free pair of neutral vanadium and niobium atoms, lowest electronic state found, spin-unrestricted by scalar-relativistic LDA (remark: unlike r2SCAN's) -> number of excess majority-spin electrons at a distance of 1.5 Å 0.00, number of excess majority-spin electrons at a distance of 1.8 Å 2
β-gallium oxide, Cu_Ga, octahedral Ga site, neutral, 2 unpaired electrons, 1e20 defects/cm³ by PBEsol (partly with r²SCAN force constants) + T-matrix and Boltzmann transport (remark: the same calculation in r2SCAN missed its lab check; leaves out scattering by the defect's spin or reorientation) -> mode-averaged phonon-defect scattering rate at 1.5 THz with only the interatomic force constants (IFCs) perturbed 0.35 ns⁻¹, mode-averaged phonon-defect scattering rate at 2 THz with only the interatomic force constants (IFCs) perturbed 1.1 ns⁻¹, mode-averaged phonon-defect scattering rate at 3 THz with only the interatomic force constants (IFCs) perturbed 3.8 ns⁻¹, mode-averaged phonon-defect scattering rate at 4 THz with only the interatomic force constants (IFCs) perturbed 19 ns⁻¹, mode-averaged phonon-defect scattering rate at 6 THz with only the interatomic force constants (IFCs) perturbed 24 ns⁻¹
the reaction N(CH3)2* → CH3NCH2* + H* on Cu(111) by RPBE//rev-vdW-DF2 -> activation energy from the adsorbed reactant 1.00 eV
TiN(111) slab capped by a complete O plane in place of the next N plane, with one O–H bond per three capping O atoms, C atom (in CH3O3S, which has no bond to the surface; bonded to 3 H and S) of reacted MeSO3H (split into CH3O3S (with no bond to the surface) and H (on O)), coverage 1.08 per nm² by RPBE ΔSCF on r²SCAN+rVV10 geometries (remark: its lab check passed, but had no case like this; an idealized termination; other products may be lower; the hole is probably overscreened in this small cell; a charge-transfer final state, so the main line may lie higher) -> C 1s XPS peak position on a Fermi-referenced binding-energy scale calibrated with one measured line 286.35 eV
densified amorphous SiO2 network, reaction Si-O + HF → Si-F + H-O of one molecule with one Si-O bond, at one 1.65 Å bond picked for a low transition state, with the attacked Si bonded to 4 O, and the leaving O to 2 Si at an angle of 124° to the bond by r²SCAN+rVV10 (remark: barely checked against measurements; the glass is a bond-switching model; probably about 0.2 eV too low, to judge by coupled cluster on molecules) -> reaction barrier measured from the free molecule and the empty glass 0.30 eV, transition-state energy above the molecule's lowest state beside the bond 0.40 eV
CHCCHCHC adsorbed on the (110) facet of tetragonal-phase MoSi2 terminated by molybdenum and silicon by rev-vdW-DF2 -> d(C_ads–Si_surf), shortest 1.84 Å, d(C_ads–Mo_surf), shortest 2.26 Å, maximum C–C bond distance in the adsorbate 1.49 Å, longest intra-adsorbate C-H bond length 1.10 Å
interstitial B at the Σ5 (310)[001] symmetric tilt grain boundary in bcc Mo, one B atom per 0.31 nm² of boundary, pulled along its normal at 0 K with the lateral lattice held, 52-site bicrystal 5.2 Å across at its narrowest with boundaries 13 Å apart, strain counted from the clean bicrystal's length by DFT-r2SCAN -> distance between the Mo-Mo neighbours that the load stretches most (at 0% strain) 2.80 Å, r_void (largest void, to the closest nucleus) at 0% applied strain 2.3 Å
cubic scandium oxide in Ia-3, Al_Sc, in its lowest form at each charge by DFT-r2SCAN (remark: the supercell may bias an open shell's anisotropy; not checked against measurements) -> lowest eigenvalue of the elastic dipole tensor in charge state +1, with the Fermi level at the VBM (positive for lattice expansion) -9.1 eV, elastic dipole tensor, middle principal component, q = +1, EF at VBM, positive if the defect expands the lattice -7.5 eV, largest principal value of the elastic dipole tensor in charge state +1 with the Fermi level at the VBM (positive for lattice expansion) -4.7 eV
gadolinium-doped wurtzite GaN (16.7% of cation sites), (0001) film at -2% biaxial strain, one quasi-random Ga40Gd8N48 cell, uniform polarization reversal through the layered hexagonal structure by DFT-r2SCAN (remark: not checked against measurements) -> switching barrier Eb 508.1 meV per formula unit, energy offset of the reversed-polarization state from the starting state, without dopant migration 5.9 meV per formula unit
HfO2-on-SiO2 dielectric stack on the (001) surface of silicon, Si atom (bonded to 4 Si at 2.32 to 2.38 Å; 1.8 Å into the Si from the Si/SiO2 interface at the channel's lower face) in a stack by DFT-HSE06 (remark: one small model of the interface) -> silicon partial atomic charge (IAO scheme, ground state) -0.16 e
the reaction NH2* → NH* + H* on Si-terminated PtSi(011) (axes b < a < c) by harmonic transition-state theory on rev-vdW-DF2 (remark: this method missed its lab check on barriers) -> lg(k_fwd/s⁻¹) at 200 °C -5.8, lg(k_fwd/s⁻¹) at 300 °C -2.6, lg(k_fwd/s⁻¹) at 400 °C -0.3
the gas-phase dissociation WOF4(AsH3) → WOF4 + AsH3 by ωB97M-V//ωB97X-D3(BJ) (remark: not checked against measurements) -> bond dissociation energy (BDE) at 0 K 0.35 eV
rock salt AlN with Ca on 25% of the cation sites and Hf on 25% of the cation sites, stress-free, one quasi-random Al24Ca12Hf12N48 cell by r²SCAN+rVV10 (remark: this method missed its lab check) -> total energy difference with respect to the wurtzite phase 72.1 meV per formula unit
gaseous Fe(CO)4⁻, doublet, anion of: tetracarbonyliron by ωB97X-D3(BJ) -> ZPE correction 0.890 eV
cobalt disilicide in Fm-3m, freestanding NW (wire axis ∥ [110], D = 1.32 nm), 41 atoms per repeat, as Co14Si27 by DFT-r2SCAN (remark: this method missed its lab check on elements' work functions; magnetic here, unlike the bulk, perhaps spuriously) -> WF 4.68 eV
(0001)-oriented α-Al2O3 with a hydroxylated surface (15.3 bridging OH sites/nm²), ordered monolayer of the aminosilane C14H16F17NSi (O-H* + R-SiMe2(NMe2) → O-SiMe2R* + HNMe2, R = 1H,1H,2H,2H-perfluorodecyl), 2.56 molecules per nm², 2 per cell by rev-vdW-DF2 (remark: not checked against measurements) -> energy change per molecule on reaction of the gas with the uncoated surface (negative if energy is released) -0.93 eV, ΔE_rxn per unit area (vs uncoated surface + gas, negative if exothermic) -2.4 eV/nm²